First-principles data

At the r²SCAN+rVV10 level, Tl5Pb3Br12 (space group P-62m) shows a K0 of 16 GPa. According to DFT (r2SCAN), PN2H (space group P2/c) has a modulus of rigidity (G) of 64.8 GPa, an E-modulus of 143 GPa, a Poisson's coefficient ν of 0.11, a density of 2.67 g/cm³, a bulk modulus of 59.4 GPa and a universal anisotropy index (5G_V/GR + KV/KR − 6) of 1.0.